Calculated properties

According to PET-MAD-S 1.6 (machine-learned potential), MoPt2Ge3 (Pmc21) has a Hill shear modulus of 76.65 GPa, a Young's modulus E in the Hill approximation of 197.6 GPa, a Hill-averaged Poisson ratio of 0.289, a vL (polycrystal) of 4.600 km/s, a transverse acoustic velocity vT in polycrystalline form of 2.506 km/s and a Debye temperature from elastic constants of 330.5 K.
According to hybrid DFT (HSE06), a (11-20)-oriented surface of CoPdNi4 (P3m1) (t_film = 5.1 Å) has a theoretical E_gap of 0.0 eV.
According to hybrid DFT (HSE06), a (0 0 1)-oriented surface of BaNiGa2 (Cmcm) (t_film = 14.1 Å) has a theoretical E_gap of 0.0 eV.
At the hybrid DFT (HSE06) level, ruthenium at the indium position (Ru_In) in rock-salt InSe (substituted fraction x = 1/16) (remark: doubtful) shows a substitution energy of 0.3 eV.
At the r2SCAN-L level, PuOsB4 (Cmmm) (remark: not the ground state; doubtful: it includes the strain energy of another functional's geometry) shows a formation energy per atom of -0.5 eV per atom.
According to MACE-MPA-0 (machine-learned potential), neutral tantalum on the calcium site (Ta_Ca) in CaTa2O6 (C2/m) (relative to the pure elements, supercell of 36 atoms) has an E_f of 4.3 eV.
At the DFT (PBEsol) level, Co6Pd (R-3m) shows a unit-cell parameter a of 2.516 angstrom and a lattice parameter c of 42.69 angstrom.
At the PET-OMat-S (machine-learned potential) level, Ta4NbV2 (P21/m) shows a transverse acoustic velocity vT in polycrystalline form of 1.443 km/s and a Debye temperature from elastic constants of 189.9 K.